First-principles data

Y2Pt6Al [C2/m], +1.5% biaxial strain in the (001) plane, other dimensions held | DFT-LDA | theoretical band gap: 0.00 eV
triclinic C14H10B2Cl4O4 [P-1, No. 2] | r²SCAN+D4 (remark: doubtful) | hole mass (harmonic mean over directions): 3.622 m_e
trigonal Ga7 In1 S3 Se5 [P3m1, No. 156] | HSE06+D3 | theoretical band gap: 1.96 eV
monoclinic Ag1 Mn1 Se4 Sn1 Zn1 [C2, No. 5], moments aligned in the same direction | DFT (PBEsol) | net magnetic moment: 0.51 μB/atom
orthorhombic Co10 Fe1 Ni1 [Pmm2, No. 25], at a pressure of 20 GPa | HSE06 hybrid DFT | net magnetic moment: 1.84 μB/atom
Co2NiPd3 [P3m1] | PBEsol+DMFT | largest lasting moment of a d shell in the paramagnet: 1.707 μB | largest instantaneous moment of a d shell: 1.942 μB | mass enhancement of the quasiparticles: 3.462
Rb3KCu2As2 [Pm] | HSE06 hybrid DFT | mean distance from the As site to its 2 nearest neighbours: 2.346 Å
orthorhombic Ag6 Al1 Ga1 Sr4 [Fmm2, No. 42] | r2SCAN meta-GGA | volume: 26.4 Å³/atom